Formula  Case  Method  Remark  Result
a-InZnO (In:Zn = 2:1)  In atom (bonded to 6 O; 3.98 Å from the defect) at two interstitial H from a split H2 (charge 0; as one H on metal and a hydroxyl; the metals nearest to either H are Zn at 1.8 Å, In at 2.0 Å, Zn at 2.5 Å, In at 2.6 Å and In at 2.6 Å)  r²SCAN  such values missed their lab check, which had only other elements; a learned potential made the glass; the sign means little, as η is near 1  nuclear quadrupole interaction constant C_Q(¹¹⁵In) -156 MHz; EFG asymmetry parameter η 0.97
amorphous In-Zn oxide (In:Zn = 5:1)  In atom (bonded to 6 O at 2.13 to 2.25 Å), defect-free, quenched sample 5  r²SCAN  such values missed their lab check, which had only other elements; a learned potential made the glass  nuclear quadrupole interaction constant C_Q(¹¹⁵In) -97 MHz; EFG asymmetry parameter η 0.57
amorphous In-Ga-Zn oxide (In:Ga:Zn = 4:1:1)  In atom (bonded to 6 O; to 7 O without the defect; 2.58 Å from the defect) at an O vacancy holding one H (charge +1; as H on metal; the missing O was bonded to 3 In and 1 Zn; nearest metals In at 2.2 Å, In at 2.3 Å, Zn at 2.5 Å, In at 2.6 Å and Ga at 3.3 Å)  LAK on r²SCAN geometries  such values missed their lab check, which had only other elements; a learned potential made the glass; the sign means little, as η is near 1  nuclear quadrupole interaction constant C_Q(¹¹⁵In) -211 MHz
amorphous mixed oxide of indium, gallium and zinc in the atomic proportions 3:2:1  In atom (bonded to 5 O; 3.91 Å from the defect) at an O vacancy holding one H (charge -1; as H on metal; the missing O was bonded to 1 In and 2 Ga; nearest metals Ga at 1.8 Å, In at 2.4 Å, Ga at 2.8 Å, In at 3.4 Å and Ga at 3.5 Å)  HSE06 on r²SCAN geometries  such values missed their lab check, which had only other elements; a learned potential made the glass; it may ionize in a larger cell; metals trap two of the electrons, and in HSE06 such forms are almost never as stable as charge +1  nuclear quadrupole interaction constant C_Q(¹¹⁵In) 254 MHz
a-InGaO (In:Ga = 2:1)  In atom (bonded to 6 O at 2.16 to 2.24 Å), sample 3, generated by quenching, no defect introduced  r²SCAN  such values missed their lab check, which had only other elements; a learned potential made the glass  nuclear quadrupole interaction constant C_Q(¹¹⁵In) -63 MHz; EFG asymmetry parameter η 0.45
amorphous mixed oxide of indium, gallium and zinc in the atomic proportions 2:1:3  In atom (bonded to 6 O; 3.62 Å from the defect) at interstitial H (charge -1; as H on metal; nearest metals Zn at 1.9 Å, In at 1.9 Å, Zn at 2.1 Å, Zn at 2.2 Å and In at 3.4 Å)  r²SCAN  such values missed their lab check, which had only other elements; a learned potential made the glass; usually not the lowest form at this charge; includes a lasting rearrangement of the glass  nuclear quadrupole interaction constant C_Q(¹¹⁵In) 71 MHz; EFG asymmetry parameter η 0.05
amorphous In-Ga-Zn oxide (In:Ga:Zn = 10:1:1)  In atom (with a share of the trapped electrons; neighbours O at 2.05, 2.23, 2.28, 2.41 and 2.53 Å; nearest metal In at 2.75 Å; 2.81 Å from the defect) at an O vacancy holding one H (charge -1; as H on metal; the missing O was bonded to 4 In; nearest metals In at 2.0 Å, In at 2.4 Å, Zn at 2.6 Å, In at 2.8 Å and In at 2.8 Å)  r²SCAN  such values missed their lab check, which had only other elements; a learned potential made the glass; it may ionize in a larger cell; metals trap two of the electrons, and in HSE06 such forms are almost never as stable as charge +1; includes a lasting rearrangement of the glass  nuclear quadrupole interaction constant C_Q(¹¹⁵In) -423 MHz; EFG asymmetry parameter η 0.22
amorphous mixed oxide of indium, gallium and zinc in the atomic proportions 2:3:1  In atom (bonded to 5 O; to 6 O without the defect; 2.54 Å from the defect) at an O vacancy (charge +2; the missing O was bonded to 3 In and 1 Ga; nearest metals In at 2.4 Å, In at 2.4 Å, In at 2.5 Å, Ga at 2.6 Å and Ga at 2.6 Å)  HSE06 on r²SCAN geometries  such values missed their lab check, which had only other elements; a learned potential made the glass; includes a lasting rearrangement of the glass  nuclear quadrupole interaction constant C_Q(¹¹⁵In) 243 MHz